First-principles data

orthorhombic Au8Ag3In2 (Cmmm, #65), Al_In, 1 in every 4 substituted / SG4 / average DOS within approximately ±0.4 eV of the Fermi level: 0.319 states/eV per atom
hexagonal Ti3Co2Cu3 (P-62m, #189) / DFT-LDA / average DOS within approximately ±0.4 eV of the Fermi level: 0.733 states/eV per atom
La3RhAl3Ge2 (P31m), neutral La vacancy, 27-atom cell / rMGGAC / average DOS within approximately ±0.4 eV of the Fermi level: 0.340 states/eV per atom
ThCr2Si2-type SrCo2Si2 (I4/mmm, #139), neutral V_Si, 25-atom supercell / r²SCAN / average DOS within approximately ±0.4 eV of the Fermi level: 0.521 states/eV per atom
tetragonal HfWTi2O8 (P-4m2, #115), N_O (next to 1 Ti and 2 W), 3.12% N doping / TM / average DOS within approximately ±0.4 eV of the Fermi level: 0.245 states/eV per atom
tetragonal Ca2IrSn8 (P4/mmm, #123) / HISS / average DOS within approximately ±0.4 eV of the Fermi level: 0.297 states/eV per atom
In3Bi3Se8 (R-3m), Si substituting for Bi, 1 in 6 / optB88-vdW / average DOS within approximately ±0.4 eV of the Fermi level: 0.219 states/eV per atom
rhombohedral Sc8CN3S3 (R-3m, #166), neutral S_C, 60-atom supercell / r²SCAN / average DOS within approximately ±0.4 eV of the Fermi level: 0.342 states/eV per atom
tetragonal Ba2Pt3AgSn4 (P-4m2, #115) / HSE / average DOS within approximately ±0.4 eV of the Fermi level: 0.415 states/eV per atom
Ti2NbIn (Fm-3m), Mn substituting for Ti, 1 in 16 / r2SCAN+rVV10 (remark: doubtful: the cells may be in different spin or electronic states, so their differences needn't come from the stated change) / average DOS within approximately ±0.4 eV of the Fermi level: 0.811 states/eV per atom / spin polarization near EF: -0.15 % / cell spin magnetic moment: 2.724 Bohr magnetons
monoclinic Hf3Ta4NbC8 (Cm, #8), neutral V_Hf (site 3 of 3), 48-atom supercell / HISS / average DOS within approximately ±0.4 eV of the Fermi level: 0.188 states/eV per atom
orthorhombic PdAgO3 (Cmmm, #65), N_O (3-fold site), 1 in every 18 substituted / r²SCAN / average DOS within approximately ±0.4 eV of the Fermi level: 0.349 states/eV per atom
Zr6NO (R-3), Se substituting for N, 1 in 4 / HSEsol / average DOS within approximately ±0.4 eV of the Fermi level: 0.384 states/eV per atom
orthorhombic SnS (stannous sulfide) (Amm2, #38), Cl_S (4-fold site), 1 in every 12 substituted / r²SCAN / average DOS within approximately ±0.4 eV of the Fermi level: 0.147 states/eV per atom
tetragonal CaMgNiGe2 (I-4m2, #119), neutral Mg_Ni, 25-atom supercell / GGA-PBEsol / average DOS within approximately ±0.4 eV of the Fermi level: 0.331 states/eV per atom
tetragonal TiNbV (P4/nmm, #129) / HSE / average DOS within approximately ±0.4 eV of the Fermi level: 1.006 states/eV per atom
GdIrIn (P31m), Ni substituting for Ir (next to 6 Gd and 3 In), 1 in 9 / r²SCAN / average DOS within approximately ±0.4 eV of the Fermi level: 0.638 states/eV per atom / spin polarization near EF: 9.02 % / cell spin magnetic moment: 65.19 Bohr magnetons / max. atomic spin moment ms: 7.146 Bohr magnetons
orthorhombic TaAl2 (Pnma, #62) / DFT-LDA / average DOS within approximately ±0.4 eV of the Fermi level: 0.405 states/eV per atom
cubic NbMoCr4 (F-43m, #216), neutral Mo_Cr, 24-atom supercell / r2SCAN+rVV10 / average DOS within approximately ±0.4 eV of the Fermi level: 1.167 states/eV per atom
trigonal TiTa3V8 (P3m1, #156), neutral Vac_V (site 2 of 4), 36-atom supercell / r2SCAN+SOC / average DOS within approximately ±0.4 eV of the Fermi level: 1.180 states/eV per atom
orthorhombic Mg2CuGa8 (Cmmm, #65) / r²SCAN / average DOS within approximately ±0.4 eV of the Fermi level: 0.342 states/eV per atom
hexagonal CoNiAl6 (P-6m2, #187), Zn_Al (next to 3 Ni), 16.7% Zn doping / TPSS / average DOS within approximately ±0.4 eV of the Fermi level: 0.218 states/eV per atom
Sc5AsSe4 (Immm) / GGA-PBEsol / average DOS within approximately ±0.4 eV of the Fermi level: 0.534 states/eV per atom
trigonal Ge3Si7C2 (P3m1, #156), neutral C_Si (site 1 of 7), 48-atom supercell / HSE / average DOS within approximately ±0.4 eV of the Fermi level: 0.052 states/eV per atom